DFT results

HfZrO<sub>4</sub> (HZO) in Pc, Sr-for-Hf substitution (Sr<sub>Hf</sub>), total magnetic moment 1 μB for q = +1 and 0 μB for q = 0 by HISS (remark: the same atoms are lower as another defect; such values missed their lab check) → spectral width of the emission at T = 0 K (e⁻ capture, initial q = +1) 0.61 eV
monoclinic ZrO2 in P21/c, La on Zr's site next to Ti on Zr's site, in its lowest form at each charge by HSE (remark: the supercell may bias an open shell's anisotropy; not checked against measurements) → strain derivative of the defect formation energy, dE_f/dε, for biaxial tension in the (001) plane, q = -2, E<sub>F</sub> at the VBM -245 meV/%, strain derivative of the defect formation energy under uniaxial tension along [100], charge state -2, Fermi level at the VBM -130 meV/%
In vacancy near the HfO<sub>2</sub>/InAs(001) interface with In termination, 6.7 Å into the InAs from interface 2, the lower cation-terminated (001) face of InAs against HfO2, at a site bonded to 4 As by HSE (remark: one site in one model; a broken-symmetry spin state) → spin-only total magnetic moment of the supercell, charge state -1 0.00 μ_B, minimum As–As distance across the vacancy (q = -1) 3.65 Å, max. Hirshfeld spin per atom (As, q = -1) 0.57 μ_B
wurtzite GaN in P63mc, F on N's site next to Mn on Ga's site, charge +2, spin 2, about Cs symmetry, nucleus: Ga with 4 N at 1.93 to 1.98 Å, 3.13 Å from the atom with the most spin, mean of 2 alike by DD-PBE0 on HSE06 geometries (remark: the isotropic part lacks core polarization) → isotropic hyperfine parameter a(⁶⁹Ga) 9.28 MHz, anisotropic part (A∥ − a<sub>iso</sub>)/2 of the ⁶⁹Ga hyperfine interaction 0.67 MHz